DFT results

We ran r²SCAN on the ZnO(0001)–BeCo interface and found that its interfacial energy γ is -0.75 J m-2.
When the InP(001)–PdSn interface is calculated with r2SCAN with HSE06 band edges (remark: this method failed its lab check), the electron injection barrier is 0.50 eV and the hole injection barrier is 0.83 eV.
When NbRh3(111) [Pm-3m]/TiO2(101) [P4_2/mnm] is calculated with r2SCAN+rVV10 (remark: this method failed a lab check: work of separation), the interface separation energy is 2.29 J m-2.
We ran r²SCAN on Ag on AlN(0001) and found that its interfacial energy γ is 2.26 J m-2.
We ran r2SCAN+rVV10 on P4/mmm TaRu(101) on F-43m CdSe(110) and found that its shortest nearest-neighbor distance across the interface is 2.58 Å and its potential step due to the interface dipole is 0.23 eV.
We ran a dielectric-dependent hybrid + spin-orbit coupling on the interface of β-Al0.5In0.25Ga1.25O3 with β-Al0.25In0.25Ga1.5O3 on a (010) β-Al0.5In0.25Ga1.25O3 substrate and found that its barrier height for electrons going from β-Al0.5In0.25Ga1.25O3 to β-Al0.25In0.25Ga1.5O3 is -0.234 eV, its computed E_g(β-Al0.5In0.25Ga1.25O3) is 5.135 eV and its computed E_g(β-Al0.25In0.25Ga1.5O3) is 4.974 eV.
We ran r2SCAN+rVV10 on ZrB12(100) [Fm-3m]/GeSb2Te4(0001) [R-3m] (remark: this method failed a lab check: work of separation) and found that its interface separation energy is 0.78 J m-2.
We ran r2SCAN+rVV10 on LaRu2(111) [Fd-3m]/TeO3(01-12) [R-3c] and found that its shortest nearest-neighbor distance across the interface is 2.10 Å and its potential step due to the interface dipole is -5.04 eV.
When Si impurity on the Ga site at the Pt(311)/GaN(10-10) interface (sheet concentration of 2.02×10¹⁴ atoms/cm²) is calculated with r²SCAN (remark: a lone dopant may differ; an idealized interface; this method failed its lab check on Si and Ge), the energy for Ga-site substitution in the GaN interior with respect to the main interfacial site is 1.84 eV, the ΔE (replacing Ga in GaN atomic layer 6, with respect to the main interface site) is 1.24 eV, the ΔE vs. main interface site (Ga site, 3rd atomic layer of GaN) is 0.43 eV, the solute energy relative to the main interface site (substituted for Ga, second atomic layer on the GaN side) is 0.00 eV and the relative energy when substituting for Ga in the first GaN atomic layer (main interface site = 0) is 0.41 eV.
We ran r2SCAN+rVV10 with HSE06 band edges on GeO2(100) [P4_2/mnm]/NbO2(100) [I4_1/a] and found that its barrier height for holes going from GeO2 to NbO2 is -2.87 eV and its barrier height for electrons going from NbO2 to GeO2 is -0.64 eV.
We ran r²SCAN on Sb3Ir on top of a-HfO2 (remark: a learned potential made the glass; this method failed a lab check: effective work function on HfO₂) and found that its effective work function is 4.684 eV.
We ran r2SCAN+rVV10 on AlSb(100) [F-43m]/BaO2(001) [I4/mmm] and found that its interface separation energy is 1.89 J m-2, its shortest nearest-neighbor distance across the interface is 1.73 Å and its potential step due to the interface dipole is 0.95 eV.